| formula | system | functional | remark | result |
|---|---|---|---|---|
| Cl/NH-terminated β-Si3N4(0001) (6.0 Cl/nm², 6.0 NH/nm²) | etch step (*N)2(*NH)SiCl + HCl(g) + H2O(g) → (*N)2SiCl2···*NH2 + H2O(g) (HCl adding across the Si-N back bond (to *NH), with H2O as the proton's relay), A_cell = 1.50 nm² | RPBE//r²SCAN+rVV10 | r2SCAN+rVV10 missed its lab check on barriers; a higher saddle may lie on the way; a lower path may exist | activation barrier relative to the adsorbed reactants 3.03 eV; transition-state energy relative to the separated reactants 2.93 eV; activation energy E_a of the reverse reaction from an intermediate 0.48 eV; overall activation barrier including desorption (largest uphill energy difference from any state to a later one) 3.05 eV |
| F_O defect in amorphous InGaZnO4 | site average | HSE06 + transition-state theory with r²SCAN prefactors | a learned potential made the glass; not checked against measurements; a lower hop is often missed; one hop doesn't show how mobile it is | log10 k_hop for F relocating by its lowest-barrier hop, k in s⁻¹, q = +1, 100 °C -11.0; log10 k_hop for F relocating by its lowest-barrier hop, k in s⁻¹, q = +1, 250 °C -4.0; log10 k_hop for F relocating by its lowest-barrier hop, k in s⁻¹, q = +1, 400 °C -0.1 |
| Ir(111)-supported Pd5 cluster | lowest-lying isomer found, unreacted with the support | r²SCAN+rVV10 | this method missed its lab check; this method wrongly makes the bulk metal magnetic | energy per atom relative to the bulk metal 0.16 eV |
| bare Pd(111) | surface Pd atom (bonded to 9 Pd, and to O of the adsorbate; 0.1 Å above the adsorbate-free surface's top heavy atom) beside intact adsorbed MeOH, coverage 0.95 per nm² | r²SCAN+rVV10 | - | smallest bonded Pd–Pd distance 2.76 Å; d_max(Pd–Pd) 2.79 Å; substrate–adsorbate bond distance d(Pd–O) 2.28 Å |